{"compound": "gas-phase dissociation SiMe2(SMe) → SiMe2 + SMe", "method": "r2SCAN-D4//ωB97X-D3(BJ)", "remark": "not checked against measurements", "bond dissociation energy D_0 [eV]": 2.93}
{"compound": "dissociation of gaseous GaCl(PH3) into GaCl and PH3", "method": "B2GP-PLYP-D3(BJ)//ωB97X-D3(BJ)", "remark": "not checked against measurements", "bond dissociation energy D_0 [eV]": 0.17}
{"compound": "the gas-phase dissociation SnO(OH) → SnO + OH", "method": "CCSD(T)//ωB97X-D3(BJ)", "remark": "not checked against measurements", "bond dissociation energy D_0 [eV]": 1.74}
{"compound": "gas-phase dissociation BBr3(NCMe) → BBr3 + MeCN", "system": "NCMe: acetonitrile", "method": "CCSD(T)//ωB97X-D3(BJ)", "remark": "not checked against measurements", "bond dissociation energy D_0 [eV]": 0.45}
{"compound": "gas-phase GeF2I2 fragmenting into GeFI2 and atomic fluorine", "method": "r2SCAN-D4//ωB97X-D3(BJ)", "remark": "not checked against measurements", "bond dissociation energy D_0 [eV]": 4.85}
{"compound": "the gas-phase dissociation TiF4(thf) → TiF3(thf) + F", "system": "thf: tetrahydrofuran", "method": "ωB97M-V//ωB97X-D3(BJ)", "remark": "not checked against measurements", "bond dissociation energy D_0 [eV]": 5.25}
{"compound": "dissociation of gaseous CoF2(OH) into CoF2 and OH", "method": "r2SCAN-D4//ωB97X-D3(BJ)", "remark": "not checked against measurements", "bond dissociation energy D_0 [eV]": 2.72}
{"compound": "gas-phase VO2(OH) fragmenting into VO(OH) and atomic oxygen", "method": "ωB97M-V//ωB97X-D3(BJ)", "remark": "not checked against measurements; unsure, as CCSD(T) disagrees", "bond dissociation energy D_0 [eV]": 5.25}
{"compound": "the gas-phase dissociation WPhF5 → WF5 + Ph", "method": "B2GP-PLYP-D3(BJ)//ωB97X-D3(BJ)", "remark": "not checked against measurements", "bond dissociation energy D_0 [eV]": 2.68}
{"compound": "gas-phase dissociation SnH3Et → SnH2Et + H", "method": "PBE0-D3(BJ)//ωB97X-D3(BJ)", "remark": "not checked against measurements", "bond dissociation energy D_0 [eV]": 3.10}
{"compound": "gas-phase dissociation BCl3(OMe2) → BCl2(OMe2) + Cl", "method": "r2SCAN-D4//ωB97X-D3(BJ)", "remark": "not checked against measurements", "bond dissociation energy D_0 [eV]": 4.74}
{"compound": "gas-phase dissociation C6H5I → Ph + I", "system": "parent molecule: iodobenzene", "method": "ωB97M-V//ωB97X-D3(BJ)", "remark": "not checked against measurements", "bond dissociation energy D_0 [eV]": 2.82}
{"compound": "gas-phase dissociation Ga(OMe)2 → Ga(OMe) + OCH3", "method": "ωB97M-V//ωB97X-D3(BJ)", "remark": "not checked against measurements", "bond dissociation energy D_0 [eV]": 1.39}
{"compound": "the gas-phase dissociation TeHCl → TeH + Cl", "method": "PBE0-D3(BJ)//ωB97X-D3(BJ)", "remark": "not checked against measurements", "bond dissociation energy D_0 [eV]": 2.51}
{"compound": "gas-phase dissociation In(OMe) → In + OCH3", "method": "PBE0-D3(BJ)//ωB97X-D3(BJ)", "remark": "not checked against measurements", "bond dissociation energy D_0 [eV]": 3.23}
{"compound": "gas-phase InI3 fragmenting into InI2 and atomic iodine", "method": "r2SCAN-D4//ωB97X-D3(BJ)", "remark": "not checked against measurements", "bond dissociation energy D_0 [eV]": 2.49}
{"compound": "gas-phase dissociation MoO(NMe2)2 → MoO(NMe2) + NMe2", "method": "PBE0-D3(BJ)//ωB97X-D3(BJ)", "remark": "not checked against measurements", "bond dissociation energy D_0 [eV]": 3.06}
{"compound": "gas-phase dissociation SiHMeCl → SiHMe + Cl", "method": "B2GP-PLYP-D3(BJ)//ωB97X-D3(BJ)", "remark": "not checked against measurements", "bond dissociation energy D_0 [eV]": 3.78}
{"compound": "gas-phase TeO2(OH) fragmenting into TeO(OH) and atomic oxygen", "method": "CCSD(T)//ωB97X-D3(BJ)", "remark": "not checked against measurements", "bond dissociation energy D_0 [eV]": 2.54}
{"compound": "gas-phase dissociation phenol → Ph + OH", "method": "ωB97M-V//ωB97X-D3(BJ)", "remark": "not checked against measurements", "bond dissociation energy D_0 [eV]": 4.78}
{"compound": "the gas-phase dissociation ZnMeCl → ZnCl + CH3", "method": "CCSD(T)//ωB97X-D3(BJ)", "remark": "not checked against measurements", "bond dissociation energy D_0 [eV]": 3.30}
{"compound": "the gas-phase dissociation TiCpCl2 → TiCl2 + Cp", "method": "PBE0-D3(BJ)//ωB97X-D3(BJ)", "remark": "not checked against measurements", "bond dissociation energy D_0 [eV]": 4.00}
{"compound": "dissociation of gaseous W(CO)2(PH3) into W(CO)(PH3) and CO", "method": "PBE0-D3(BJ)//ωB97X-D3(BJ)", "remark": "not checked against measurements", "bond dissociation energy D_0 [eV]": 2.93}
{"compound": "gas-phase dissociation IrCp(PMe3) → Ir(PMe3) + Cp", "method": "B2GP-PLYP-D3(BJ)//ωB97X-D3(BJ)", "remark": "not checked against measurements", "bond dissociation energy D_0 [eV]": 3.19}